According to HSE06, CsNa2RhCl6 [R-3] (external pressure of 2 GPa) has a calculated band gap of 3.71 eV. According to PBEsol, CdAg$_{2}$SnTe$_{4}$ [I-42m] (in the CuAg$_{2}$SnTe$_{4}$ lattice) has a calculated band gap of 0.00 eV. According to WC, TaNbPd4 [C2/m] has a calculated band gap of 0.00 eV. At the PBEsol level, MgCdO$_{2}$ [R-3m] (+0.8% biaxial strain parallel to (0001)) shows a calculated band gap of 1.31 eV. At the BEEF-vdW level, Mg$_{2}$AgAlSe$_{4}$ [I-42m] (+1.6% biaxial strain parallel to (001)) shows a calculated band gap of 1.73 eV. At the OFR2 level, Hf$_{2}$Mo [I4/mmm] (in the Ti$_{2}$Mo lattice) shows a calculated band gap of 0.00 eV. According to HSE06, LaGaAl3 [Fmm2] has a calculated band gap of 0.00 eV. At the optB88-vdW level, Sr6Te2S3Se [C2] shows a calculated band gap of 1.94 eV.